First-principles data

Within PBE, Li2AlInW4O16 (C2) is found to have a formation energy of -2.18 eV per atom.
Within PBE+D4, Ga2 S1 Se2 (P1) (remark: doubtful: it includes the strain energy of another functional's geometry) is found to have an energy of mixing from Ga2Se3 and Ga2S3 in the Cc structure of 5.712 meV/atom.
the (110) chromium disulfide surface (I-42d) (film thickness 7.2 Å) was studied in PBE (remark: doubtful: the cells may differ in a second way, such as a distortion that only some of them made, so their differences needn't come from the stated change), where its density of states within about 0.2 eV of the Fermi level equals 0.576 states/eV per atom, its spin polarisation near the Fermi level equals 46.28 % and its largest spin moment on one atom equals 2.054 μB.
Within r2SCAN+rVV10, a neutral v_Mg center (site 3 of 4) in ordered Mg0.8Cd0.2Se (Cm) (30-atom host supercell) is found to have a computed widest gap near the Fermi level of 2.123 eV and a computed gap between filled and empty levels of 0.000 eV.
Within LDA, ordered CdSe0.75Te0.25 (Pmm2) is found to have a formation energy of -0.48 eV per atom.
Within LDA, YCl (R-3m) is found to have a density of states within about 0.2 eV of the Fermi level of 1.579 states/eV per atom and a mean Fermi velocity of 0.866 10⁵ m/s.
the (110) Mn1 P4 Rh1 surface (P2/m) (film thickness 7.3 Å) was studied in LDA (remark: doubtful), where its surface energy equals 1.71 J/m².
C1 O6 Si1 Ti1 (P2) was studied in PBEsol, where its density equals 2.540 g/cm³, its mean distance to the nearest neighbour equals 1.506 Å, its lattice constant a equals 4.760 Å, its lattice constant b equals 5.535 Å, its lattice constant c equals 5.088 Å and its β of the conventional cell equals 116.2 °.
the (110) ordered Sn0.25Si0.75 surface (C2/m) (3.9 Å film with H-terminated surfaces) was studied in PBE0@PBE, where its computed smallest direct gap equals 4.905 eV.
Within PW91, the (110) B33 ZrNi surface (Cmcm) (film thickness 12.5 Å) is found to have a density of states within about 0.2 eV of the Fermi level of 0.815 states/eV per atom.
Within LDA, Ba2 O6 Ru1 Ti1 (P4/mmm) is found to have a bulk modulus of 204 GPa.
BaGaSn4 (P3m1) was studied in PBEsol (remark: doubtful), where its density of states within about 0.4 eV of the Fermi level equals 0.464 states/eV per atom and its energy of mixing from BaSn5 and BaGa5 in the P6/mmm structure equals 22.86 meV/atom.